Calculations on an N vacancy with added 2 H near the interface of pseudomorphic Al0.25Ga0.75N on GaN(0001) (1.6 Å deep in GaN, interface 1, Ga-face (0001) GaN/Al0.25Ga0.75N) with HSE06 hybrid DFT (remark: one site in one model; shallow levels aren't counted; the passivant doesn't stay bonded at the defect; its depth differs with its charge) yield a stable charge state at the VBM of GaN of 3 e and a q (EF at GaN CBM) of 1 e.